Within unimolecular rate theory on CCSD(T)//PBE0-D3(BJ), gaseous RhCl3 (N2 bath gas at 100 Pa, reactant at 10 Pa) (remark: the same calculation in ωB97M-V missed its lab check on main-group rates; the vapour is mostly oligomers, which may decompose faster; faster routes may be missing; the fastest channel needs a change of spin, so may be far slower; a ground state's spin is unsure; the program warned about an electronic state) is found to have an upper bound on the total one-step unimolecular decomposition rate through monomers, as log10(k/s⁻¹), at 100 °C of -21.9, an upper bound on the total one-step unimolecular decomposition rate through monomers, as log10(k/s⁻¹), at 200 °C of -13.5, an upper bound on the total one-step unimolecular decomposition rate through monomers, as log10(k/s⁻¹), at 300 °C of -8.1, an upper bound on the total one-step unimolecular decomposition rate through monomers, as log10(k/s⁻¹), at 400 °C of -4.4 and a temperature at which an upper bound on the total one-step unimolecular decomposition rate by way of monomers reaches 0.01 s⁻¹ of 495 °C.